First-principles data

When an O atom (of a hydroxyl; neighbours Ga at 1.86 Å (which has 4 O), In at 2.20 Å (5 O); H at 0.967 Å; 0.97 Å from the defect) at interstitial H (charge -1; as a hydroxyl; nearest metals Ga at 2.5 Å, In at 2.7 Å, Zn at 3.0 Å, In at 3.4 Å and In at 3.5 Å) in a-InGaZnO4 cooled at a rate of 270 × 10¹² K/s is calculated with r2SCAN (remark: such values missed their lab check; a learned potential made the glass; it may ionize in a larger cell; metals trap two of the electrons, and in HSE06 such forms are almost never as stable as charge +1; the sign means little, as η is near 1), the ¹⁷O quadrupole coupling constant (C_Q) is 7.03 MHz and the asymmetry ηQ of the quadrupole coupling tensor is 0.97.

When indium on a gallium site at an antiphase domain boundary lying on (110) in gallium(III) antimonide (space group F-43m, No. 216) (defect charge of 0) is calculated with r2SCAN (VASP) (remark: not checked against measurements), the segregation energy at the site closest to the fault plane (negative = bound) is 0.069 eV and the segregation energy at the lowest-energy site near the fault (negative = bound) is -0.003 eV.

We ran transition-state theory on PBEsol on a lone iridium adatom at an A step on Ir(111) whose edge has manganese in every second site (remark: the same calculation in r2SCAN+rVV10 missed its lab check on barriers; the adatom is metastable, as it's lower once it enters or rearranges the surface; the added element's arrangement is assumed) and found that its single-path rate of adatom descent at the step via the hopping mechanism at 25 °C is 0.0082 s⁻¹, its single-path rate of adatom descent at the step via the hopping mechanism at 100 °C is 6.5 s⁻¹, its single-path rate of adatom descent at the step via the hopping mechanism at 250 °C is 13000 s⁻¹ and its single-path rate of adatom descent at the step via the hopping mechanism at 400 °C is 910000 s⁻¹.

When Ag at the coherent twin boundary of a Σ3 (111)[1-10] symmetric tilt bicrystal of fcc Cu (substitutional solute on the Cu site, 3.01 atoms nm⁻²) is calculated with r2SCAN + Landauer transport (remark: this method missed its lab check on pure metals' clean boundaries; the solute hardly binds there; the solute's site lies off the boundary plane; may not be converged), the segregation-induced change in GB specific resistance is 0.0294 fΩ m², the area-specific resistance is 0.0545 fΩ m², the average probability of electron reflection is 5.73 % and the ballistic Landauer conductance per unit area is 1.052 ×10¹⁵ S/m².

We ran B2GP-PLYP-D3(BJ)//ωB97X-D3(BJ) on the gas-phase dissociation ZnMe(NEtMe) → Zn(NEtMe) + CH3 (remark: not checked against measurements) and found that its bond dissociation energy (BDE) at 0 K is 3.19 eV.

When the reaction [C4H9N]H* + HfCl4 → [C4H9N]HfCl3* + HCl at a full inhibitor layer of butylamine (bound by BuNH2 → C4H10N* + ½ H2; 2.5 per nm²) on bare Ru(0001) surface (lateral cell area: 1.57 nm²) is calculated with optB88-vdW//r2SCAN+rVV10 (remark: not checked against measurements; the separated products may be too high), the reaction energy from the separated reactants to the separated products is 1.14 eV.

We ran RPBE//rev-vdW-DF2 on the reaction CH2CNCH2* → CH2CN* + CH2* on Si-terminated NiSi2(111) and found that its activation barrier relative to the adsorbed reactant is 0.82 eV.

When the reaction O(surface) + 2 HBr(g) → 2 Br(surface) + H2O(g) on reconstruction of the clean β-phase Ga2O3 (010) face, with 5.1 O removed per nm² and 2 Br put in place of each (lateral cell area of 1.37 nm²) is calculated with r2SCAN+rVV10 (remark: not checked against measurements; a rebuilt layer, which a real surface needn't reach), the mean differential reaction energy over the range from zero to this coverage is -2.04 eV and the coverage-averaged reaction energy, 2.9 nm⁻² → this coverage is -1.19 eV.